Q: What does scalar-relativistic r2SCAN give for an isolated pair of neutral Ca and Cs atoms (lowest electronic state found, spin-unrestricted)?
A: The net number of unpaired spins (3.5 Å apart) is 1, the net number of unpaired spins (3.75 Å apart) is 1 and the net number of unpaired spins (4 Å apart) is 1.

Task: estimate the r2SCAN on r2SCAN+rVV10 geometries result for a surface Hf atom (bonded to 6 O, and to N of the adsorbate; 1.1 Å below the adsorbate-free surface's top heavy atom) beside intact adsorbed aniline on bare monoclinic-phase HfO2 (-111) substrate (areal coverage of 0.76 per square nanometer).
Answer: Bader charge of Hf (ground state) 2.64 e and Bader charge of Hf (with the core hole, counting its charge) 2.75 e